Simulation summary

Compound & Space group & Case & Theory & Result \\
\hline
Au2 Mn1 Sn1 & Fm-3m, #225 & +0.75% [111] uniaxial strain & MACE-MPA-0 (machine-learned potential) & elastic strain energy 0.139 meV per atom; σ_uniaxial (tensile > 0) 0.305 GPa \\
O3 Sr1 Ta1 & I4/mcm, #140 & - & r²SCAN & lattice parameter a 5.698 Å; lattice parameter c 8.090 Å; calculated density 8.004 g/cm³; mean NN distance 2.166 Å \\
Zn4Sn3SiAs8 & C2 & - & r²SCAN & average Sn-site bond length (4 nearest neighbors) 2.640 Å \\
Pt2 Ta1 V1 & P4/mmm, #123 & - & PET-OMat-S (machine-learned potential) & volume per atom 15.4 Å^3/atom \\
Ca4Ir2Co2AlGa & C2 & - & MACE-MPA-0 (machine-learned potential) & incompressibility 71 GPa \\
Pt1 Si1 Ta1 & P-62m, #189 & - & BLYP & volume per atom 16.2 Å^3/atom \\
YNiAu4 & F-43m & on the lattice of YPdAu4 & rSCAN & electronic density of states near the Fermi level (within about 0.2 eV) 0.668 states/eV per atom \\
MgBeZn4S6 & Cm & +2% uniaxial strain along [100] & EV93 & theoretical minimum direct band gap 3.247 eV \\